Calculated properties

With LAK with a full core hole on r2SCAN geometries, we obtain for an O atom (neighbours Ga at 1.91 Å (which has 4 O), Zn at 1.98 Å (4 O), Zn at 2.12 Å (4 O), Zn at 2.13 Å (5 O); 2.46 Å from the defect) at an O vacancy (charge +2; the missing O was bonded to 1 In, 1 Ga and 2 Zn; nearest metals Zn at 1.5 Å, Ga at 2.3 Å, In at 2.4 Å, Ga at 3.2 Å and Zn at 3.3 Å) in a-InGaZnO<sub>4</sub> at a low density of 5.53 g/cm³ (1 eV smearing, energy calibration from the experimental ZnO peak position) (remark: such values missed their lab check; a learned potential made the glass) an O K-edge absorption threshold (taken at a cross-section of 0.25 Mb) of 531.90 eV, an E<sub>centroid</sub> (O K-edge XAS, 528–548 eV) of 538.24 eV, a position of the 1st of 3 absorption peaks at the O K edge of 533.9 eV, an energy of the 2nd of 3 peaks in the O K-edge XANES of 536.0 eV and an O K-edge absorption peak energy (3rd of 3 peaks) of 541.3 eV.